monoclinic Mg2NiO10Zn7 (space group Cm, No. 8) | PBE+U | E_f -1.9 eV/atom
Ta3Mo2CrN6 (space group C2/m) | PET-OMat-S (machine-learned potential) | E_f -0.7 eV/atom
trigonal Al2BGaP4 (space group P3m1, No. 156) | PBE | E_f -0.3 eV/atom
monoclinic Mg4O8SiZr (space group C2/m, No. 12) | PBE | E_f -2.7 eV/atom
rhombohedral C3W2Zr2 (space group R3m, No. 160) | PET-OMat-S (machine-learned potential) | E_f -0.5 eV/atom
cubic BLaTi3 (space group Pm-3m, No. 221) | LDA | E_f 0.1 eV/atom
rhombohedral Al2BaO6Zr (space group R32, No. 155) | PBE (remark: doubtful: it includes the strain energy of another functional's geometry) | E_f -2.8 eV/atom
rhombohedral MgS4SeZn4 (space group R3m, No. 160) | PBEsol+D3 | E_f -0.9 eV/atom